* Ag2Mo2O7 (space group P-1): r2SCAN+U density 5.89 g/cm³, energy above competing phases 0 meV/atom
* GaScO3 (space group C2/m): r²SCAN density 4.59 g/cm³, energy above competing phases 0 meV/atom, cohesive energy 6.05 eV/atom
* Ti3CaO7 (space group Pnma): r2SCAN+U density 3.37 g/cm³, energy above competing phases 100 meV/atom
* cubic SrF2 (space group Fm-3m): r²SCAN density 4.30 g/cm³, energy above competing phases -872 meV/atom, cohesive energy 5.42 eV/atom; vs measured: density 4.24 g/cm³ (293 K), cohesive energy 5.29 eV per atom (fluorite)